DFT results

crystal, space group, case, theory, remark, result
C₁₆H₁₀ZnN₄O₂, #2, -, r2SCAN+D3(BJ), doubtful: it relaxed to a cell whose proportions differ from the given one's by over 8%, E_form -0.14 eV per atom
hexagonal Mn₃Sn, -, at 2 gigapascals, GGA-PBEsol, -, transverse acoustic velocity vT in polycrystalline form 2.975 km/s; elastic Debye temperature θD 420.2 K
Ti₆ZnSn, #123, -2% strain applied along the [001] axis, MACE-MPA-0 (machine-learned potential), -, "elastic strain energy 0.808 meV per atom; σ (uniaxial, tension positive) -0.730 GPa"
Au₅Zn₃, #123, at 20 gigapascals, r²SCAN, -, DOS within ~0.2 eV of EF 0.211 states/eV per atom
Mn₅Pd, #164, -, r²SCAN, doubtful, DOS within ~0.2 eV of EF 1.282 states/eV per atom
Nb₃C₄, #71, -, r²SCAN, -, E_form 0.22 eV per atom
MgMnMo₂O₈, #3, "+1% (010) biaxial strain, out-of-plane dimension fixed", HSE, -, max. atomic spin moment ms 4.555 μB; elastic strain energy 1.997 meV per atom; average in-plane stress (σxx + σyy)/2 (tensile > 0) 3.295 GPa
Zr₅In₂Sn, #139, -, SevenNet-l3i5 (machine-learned potential), -, E_form -0.35 eV per atom